Calculated properties

## Si3GeC4 (Cm), Cm ordering, 42% unlike pairs
GGA-PBEsol results
calculated band gap: 1.94 eV

## Ta5Nb3N6 (C2/m)
PET-OMat-S (machine-learned potential) results
bulk modulus: 286 GPa

## LiLa2FeO6 (R-3)
r²SCAN+rVV10 results
remark: not the ground state
largest spin moment on one atom: 2.448 μB

## Ba5Bi4 (Cmce), at 1 GPa
r²SCAN results
volume: 42.1 Å³ per atom